Computed values

gaseous B(SH)3 (name: tris(sulfanyl)borane) was studied in ωB97M-V//ωB97X-D3(BJ), where its S 3p character of the vertically ionized orbital equals 99 % and its RMS radius of the orbital vacated by vertical ionization equals 2.0 Å. the gas-phase reaction SiH3OCH3 → SiHOCH3 + H2 was studied in transition-state theory on CCSD(T)//PBE0-D3(BJ) with Lindemann falloff (remark: the same calculation in ωB97M-V missed its lab check on main-group rates), where its log10(k/s⁻¹) at 300 °C and 100 Pa N2 equals -11.0. The mean line of the regular N atoms inside the electrode in a stack of amorphous HfO2 layer between (001)-oriented TaN electrodes was studied in PBEsol ΔSCF on r²SCAN geometries (remark: one small model of the interface), where its N 1s CEBE (zero at EF, scale calibrated to one measured line) equals 398.16 eV. An O atom (neighbours Ga at 1.85 Å (which has 5 O), In at 2.14 Å (6 O), In at 2.24 Å (6 O)) in a-InGaZnO4 (defect-free, quenched sample 2, 1 eV broadening, energy scale calibrated to ZnO's measured peak) was studied in r²SCAN with a full core hole (remark: such values missed their lab check; a learned potential made the glass), where its O K-edge XANES onset energy at σ = 0.25 Mb equals 531.49 eV, its centroid energy of the O K-edge absorption spectrum between 528 and 548 eV equals 538.40 eV, its 1st peak energy in O K-XANES (of 3 peaks) equals 532.9 eV, its O K-edge photoabsorption peak location (no. 2 of 3) equals 539.9 eV and its hν at O K-edge XAS peak 3 of 3 equals 546.8 eV. oxygen vacancy near the Al2O3/Si(001) interface (5.4 Å into the amorphous Al2O3 from interface 1, the upper (001) face of Si against Al2O3, at a site bonded to 4 Al) was studied in TASK (remark: one site in one model; one charge is only metastable; not converged with the cell's size; a lower structure may be missing; the same calculation in HSE06 missed its lab check), where its (+2/+1) charge transition level above the Si VBM equals 1.99 eV and its (+2/0) charge transition level above the Si VBM equals 1.70 eV. Within r²SCAN+rVV10, tetrakis(dimethylamido)hafnium adsorbed on a full inhibitor layer of 3-hexyne (bound by hexyne → C6H9* + H*; 2.6 per nm²), less one molecule per cell, on clean C54-TiSi2(001) surface (1.57 nm² cell) (remark: not checked against measurements; the slab has a lower form) is found to have an energy of molecular adsorption, with negative values meaning bound of -1.93 eV. gaseous GeCl2(py) (name: dichloro(pyridine)germanium) was studied in ωB97X-D3(BJ), where its ZPE equals 2.570 eV. Ni(CH3CH(CH2)CH3)Cl adsorbed on Al/Ni-terminated NiAl(110) was studied in rev-vdW-DF2 (remark: this method missed its lab check), where its E_f (vs. Ni(s), CH4(g), HCl(g), H2(g)) equals 1.60 eV. Within HSE06-D3(BJ)//r²SCAN+rVV10, HfCl4 adsorbed on a full inhibitor layer of acetylacetone (enol) (bound by Hacac + OH* → C5H7O2* + H2O; 3.0 per nm²) on hydroxylated m-ZrO2(-111) slab carrying 4.5 bridging OH per nm² (1.33 nm² cell) (remark: not checked against measurements; the adsorbed precursor has a lower state, perhaps behind a barrier) is found to have an energy of molecular adsorption, with negative values meaning bound of -0.49 eV. Within ωB97M-V/SMD//B3LYP-D4 with 12 explicit outer waters, [Ru(NH3)(H2O)5]³⁺ in aqueous solution (octahedral, doublet) is found to have an intrinsic atomic orbital charge summed over the explicit outer waters of 0.91 e. the Li + O system (two neutral atoms in free space) (lowest electronic state found, spin-unrestricted) was studied in scalar-relativistic r²SCAN, where its 2M_S at R = 0.6 Å equals 1, its 2M_S at R = 0.7 Å equals 1, its 2M_S at R = 0.8 Å equals 1, its 2M_S at R = 0.9 Å equals 1, its 2M_S at R = 1 Å equals 1 and its 2M_S at R = 1.1 Å equals 1. Within transition-state theory on rev-vdW-DF2//r²SCAN+rVV10, the reaction Si-H* + BuSH → Si-SBu* + H2 (BuSH = butanethiol) on (110)-oriented silicon terminated with one hydrogen per topmost surface atom (1.25 nm² cell, gas at 10 Pa) (remark: this method missed its lab check on sticking probabilities; with estimated vibrations) is found to have an Arrhenius activation energy of the reaction from the adsorbed state at 250 °C of 1.61 eV, a log10 k_fwd (k_fwd in s⁻¹, adsorbed reactant) at 250 °C of -3.7, a log10(k_rev/s⁻¹) at 250 °C of -6.4 and a log10 of the reaction probability at 250 °C of -17.4. Ca-Si co-doped wurtzite AlN with 16.7% Ca and 16.7% Si on the cation sites ((0001) film at -3% biaxial strain, one quasi-random Al32Ca8Si8N48 cell) was studied in r2SCAN (remark: not checked against measurements), where its a lattice parameter equals 3.090 Å and its c equals 5.186 Å. Within RPBE//rev-vdW-DF2, the reaction Ir(CH2CHCH2)* + O* → Ir(CH2CCH2)* + OH* on the Ir(111) surface (remark: this method puts whole depositions too far uphill) is found to have a reaction energy E_rxn, non-interacting separate adsorbates of 1.02 eV. Within HSE06 on r²SCAN geometries, a Ga atom (neighbours O at 1.83, 1.86, 1.98 and 2.01 Å; nearest metal Ga at 2.77 Å; 1.79 Å from the defect) at an O vacancy (charge +1; the missing O was bonded to 1 In and 2 Ga; nearest metals Ga at 1.8 Å, Ga at 1.8 Å, In at 2.5 Å, Ga at 3.0 Å and Zn at 3.2 Å) in amorphous 1:3:2 indium-gallium-zinc oxide (remark: not checked against measurements; a learned potential made the glass; this method's Ga and In couplings were 30 to 70% too small in two measured radicals; the isotropic part lacks core polarization; this form is never the stable one in HSE06) is found to have an isotropic hyperfine coupling a_iso of gallium-69 of 675 MHz, a ⁶⁹Ga principal hyperfine coupling (smallest in magnitude) of 625 MHz, an intermediate-magnitude principal value of the ⁶⁹Ga hyperfine tensor of 628 MHz and a gallium-69 principal hyperfine parameter A of largest magnitude of 772 MHz. Within ωB97M-V/SMD//B3LYP-D4, the aqueous cleavage of the Si-O bond of Si(OSiH3)F2-OSiH3 (a cluster model of SiO2) by water (helped by H2SO4) (3 further explicit waters, etchant at 1 mol/L, its parts already together, associative path) (remark: this method missed its lab check) is found to have a ΔGRC relative to isolated reactants (T = 25 °C) of 32.0 kJ/mol, a ΔG_TS1 relative to the sum of the isolated reactants (Si–O bond making, T = 25 °C) of 55.9 kJ/mol, a free energy of intermediate 1 (adduct) at 25 °C with respect to the separated reactants of 46.9 kJ/mol, a Gibbs free energy of TS2 (2 H transfers) relative to the separated reactants at 25 °C of 56.8 kJ/mol, a ΔG(IM2) relative to isolated reactants (adduct, T = 25 °C) of 49.6 kJ/mol and a ΔG(TS3, Si–O cleavage) vs. separated reactants at 25 °C of 58.9 kJ/mol.